{"formula": "a-InGaZnO (In:Ga:Zn = 3:1:2)", "case": "O atom (bonded to 2 In and 2 Zn; 3.01 Å from the defect) at interstitial H (charge -1; as H on metal; nearest metals Zn at 1.7 Å, In at 1.9 Å, Ga at 2.4 Å, Zn at 3.2 Å and In at 3.3 Å)", "xc": "LAK on r2SCAN geometries", "remark": "such values missed their lab check; a learned potential made the glass; usually not the lowest form at this charge", "¹⁷O quadrupole coupling C_Q (eQV_zz/h) [MHz]": -2.38}
{"formula": "a-InGaZnO (In:Ga:Zn = 2:1:1)", "case": "O atom (bonded to 1 In and 3 Zn at 2.04 to 2.11 Å), defect-free, quenched sample 2", "xc": "LAK on r2SCAN geometries", "remark": "such values missed their lab check; a learned potential made the glass", "¹⁷O quadrupole coupling C_Q (eQV_zz/h) [MHz]": 3.38}
{"formula": "amorphous InGaZnO4", "case": "O atom (bonded to 2 In, 1 Ga and 1 Zn; 3.57 Å from the defect) at an O vacancy (charge 0; the missing O was bonded to 1 In, 1 Ga and 1 Zn; nearest metals Zn at 1.7 Å, Ga at 1.7 Å, In at 2.5 Å, Ga at 2.6 Å and In at 2.9 Å)", "xc": "r2SCAN meta-GGA", "remark": "such values missed their lab check; a learned potential made the glass; includes a lasting rearrangement of the glass", "¹⁷O quadrupole coupling C_Q (eQV_zz/h) [MHz]": 1.40, "quadrupole asymmetry parameter η": 0.13}
{"formula": "a-InGaZnO (In:Ga:Zn = 1:3:2)", "case": "O atom (bonded to 2 In and 1 Ga; 3.82 Å from the defect) at interstitial H (charge -1; as a hydroxyl; nearest metals Ga at 2.4 Å, Zn at 2.6 Å, In at 3.0 Å, Ga at 3.1 Å and Zn at 3.3 Å)", "xc": "r2SCAN meta-GGA", "remark": "such values missed their lab check; a learned potential made the glass; metals trap two of the electrons, and in HSE06 such forms are almost never as stable as charge +1; includes a lasting rearrangement of the glass", "¹⁷O quadrupole coupling C_Q (eQV_zz/h) [MHz]": 5.65, "quadrupole asymmetry parameter η": 0.05}
{"formula": "amorphous In-Ga oxide (In:Ga = 1:2)", "case": "O atom (bonded to 3 In and 1 Ga; to 2 In and 1 Ga without the defect; 2.81 Å from the defect) at an O vacancy holding one H (charge +1; as H on metal; the missing O was bonded to 4 In; nearest metals In at 2.1 Å, In at 2.2 Å, In at 2.3 Å, Ga at 3.3 Å and In at 3.6 Å)", "xc": "r2SCAN meta-GGA", "remark": "such values missed their lab check; a learned potential made the glass", "¹⁷O quadrupole coupling C_Q (eQV_zz/h) [MHz]": 5.39, "quadrupole asymmetry parameter η": 0.31}
{"formula": "a-InGaZnO (In:Ga:Zn = 5:1:3)", "case": "O atom (bonded to 3 In and 1 Zn at 1.95 to 2.23 Å), defect-free, quenched sample 2", "xc": "r2SCAN meta-GGA", "remark": "such values missed their lab check; a learned potential made the glass", "¹⁷O quadrupole coupling C_Q (eQV_zz/h) [MHz]": 2.04, "quadrupole asymmetry parameter η": 0.68}
{"formula": "a-InGaZnO (In:Ga:Zn = 2:1:3)", "case": "O atom (bonded to 1 Ga and 3 Zn; to 2 Ga and 2 Zn without the defect; 2.61 Å from the defect) at an O vacancy (charge 0; the missing O was bonded to 1 In, 1 Ga and 2 Zn; nearest metals Ga at 1.7 Å, In at 1.9 Å, Zn at 2.0 Å, Zn at 2.6 Å and Ga at 2.8 Å)", "xc": "r2SCAN meta-GGA", "remark": "such values missed their lab check; a learned potential made the glass; it may ionize in a larger cell", "¹⁷O quadrupole coupling C_Q (eQV_zz/h) [MHz]": -1.70, "quadrupole asymmetry parameter η": 0.68}
{"formula": "amorphous In-Zn oxide (In:Zn = 1:3)", "case": "O atom (bonded to 1 In and 3 Zn; 3.42 Å from the defect) at an O vacancy (charge +2; the missing O was bonded to 1 In and 3 Zn; nearest metals Zn at 1.7 Å, In at 2.0 Å, Zn at 2.6 Å, Zn at 3.1 Å and Zn at 3.2 Å)", "xc": "HSE06 on r2SCAN geometries", "remark": "such values missed their lab check; a learned potential made the glass", "¹⁷O quadrupole coupling C_Q (eQV_zz/h) [MHz]": 2.48}